[RPBE] Bi at the Σ9 symmetric tilt grain boundary with [1-10] tilt axis and (221) habit plane in fcc Cu, areal solute density 1/0.77 nm⁻² (remark: the same calculation in r2SCAN missed its lab check): segregation energy from a substitutional site in bulk Cu (negative if bound) (most stable site) = -0.55 eV